DFT results

CsF2H4N (space group Pnma), F-on-N antisite defect; r2SCAN with HSE06 band edges (remark: further charges may be stable); (2+/0) charge transition level above the VBM: 4.30 eV; (2+/0) charge transition level below the CBM: 3.42 eV
Al2CaO6Si (space group Cc), H interstitial defect; r2SCAN with HSE06 band edges; (1+/1−) charge transition level above the VBM: 4.39 eV; (1+/1−) charge transition level below the CBM: 2.25 eV
Cu2InAlSe4 (space group I-4), Cu vacancy, site 2c at 0 0.5 0.25; r2SCAN with HSE06 band edges; (0/1−) charge transition level above the VBM: 0.08 eV; (0/1−) charge transition level below the CBM: 1.39 eV
Cd3O5Si (space group P4/nmm), N dopant on an O site, site 8i at 0.25 0.56 0.3; r2SCAN with HSE06 band edges; (0/1−) charge transition level above the VBM: 1.57 eV; (0/1−) charge transition level below the CBM: 0.95 eV
Li8O6Pb (space group R-3), Cr dopant on a Li site; HSE06 hybrid DFT; (1+/0) charge transition level above the VBM: 3.08 eV; (1+/0) charge transition level below the CBM: 1.00 eV; (0/1−) charge transition level above the VBM: 3.13 eV; (0/1−) charge transition level below the CBM: 0.96 eV; (1−/3−) charge transition level above the VBM: 3.91 eV; (1−/3−) charge transition level below the CBM: 0.17 eV
GeSc2Se4 (space group Fd-3m), Zr dopant on a Sc site; r2SCAN+rVV10 with HSE06 band edges (remark: further charges may be stable); (1+/1−) charge transition level above the VBM: 1.00 eV; (1+/1−) charge transition level below the CBM: 0.24 eV
Hf3O8Zr (space group P-1), Zr vacancy; r2SCAN with HSE06 band edges (remark: further charges may be stable); (1+/0) charge transition level above the VBM: 0.65 eV; (1+/0) charge transition level below the CBM: 4.87 eV; (0/3−) charge transition level above the VBM: 1.80 eV; (0/3−) charge transition level below the CBM: 3.71 eV; (3−/4−) charge transition level above the VBM: 2.07 eV; (3−/4−) charge transition level below the CBM: 3.44 eV
Li5O6Re (space group C2/m), W dopant on a Re site; r2SCAN with HSE06 band edges; (3+/2+) charge transition level above the VBM: 0.49 eV; (3+/2+) charge transition level below the CBM: 3.11 eV
CuScSb2S5 (space group Cmc21), Mg on Cu's site; HSE06 hybrid DFT; (1+/1−) charge transition level above the VBM: 1.40 eV; (1+/1−) charge transition level below the CBM: 0.17 eV
CaSeSrTe (space group R3m), Dy dopant on a Ca site; r2SCAN+rVV10 with HSE06 band edges (remark: 4f levels left out); (1+/0) charge transition level above the VBM: 2.37 eV; (1+/0) charge transition level below the CBM: 0.04 eV
MgGa2O4 (space group P4122), Li on Mg's site; r2SCAN with HSE06 band edges; (0/1−) charge transition level above the VBM: 1.53 eV; (0/1−) charge transition level below the CBM: 3.23 eV
B8 MgTe, Te vacancy; HSE06 hybrid DFT (remark: further charges may be stable); (2+/1+) charge transition level above the VBM: 1.42 eV; (2+/1+) charge transition level below the CBM: 0.09 eV
CdSe2Zn (space group Cm), Al dopant on a Zn site, site 2a at 0.49 0 0.48; HSE06 hybrid DFT; (1+/0) charge transition level above the VBM: 1.83 eV; (1+/0) charge transition level below the CBM: 0.02 eV
BaGa2O8Si2 (space group C2/c), F dopant on an O site, site 8f at 0.14 0.05 0.4; HSE06 hybrid DFT; (1+/1−) charge transition level above the VBM: 4.60 eV; (1+/1−) charge transition level below the CBM: 1.39 eV
O3SnSr (space group Imma), La dopant on a Sr site; r2SCAN with HSE06 band edges (remark: further charges may be stable; The perfect crystal gains by a distortion that a defect or a carrier set off in another calculation, so it is probably unstable at 0 K, and these numbers are for the undistorted form); (1+/0) charge transition level above the VBM: 3.45 eV; (1+/0) charge transition level below the CBM: 0.02 eV
B-Ta2O5 (space group C2/c), Ga on Ta's site; HSE06 hybrid DFT (remark: further charges may be stable); (0/1−) charge transition level above the VBM: 1.10 eV; (0/1−) charge transition level below the CBM: 3.60 eV; (1−/2−) charge transition level above the VBM: 1.28 eV; (1−/2−) charge transition level below the CBM: 3.42 eV